Calculated properties

a near-interface Ge dangling-bond defect backed by one Ge and two Si at SiO2 on relaxed Si0.25Ge0.75(001) (0.9 Å into the Si0.25Ge0.75 from interface 1, total charge +1, reaction: Ge-H + H in a bond of the channel → bare Ge + H2) was studied in HISS + transition-state theory with a kT/h prefactor (remark: one path at one site in one model; the same calculation in HSE06 missed its lab check), where its decadic logarithm of the forward rate constant in 1/s, corrected for zero-point energy, at 125 °C equals -3.1, its decadic logarithm of the forward rate constant in 1/s, corrected for zero-point energy, at 400 °C equals 3.7, its log10 of the backward rate constant in s⁻¹, including ZPE correction, at 125 °C equals 6.0 and its log10 of the backward rate constant in s⁻¹, including ZPE correction, at 400 °C equals 9.1.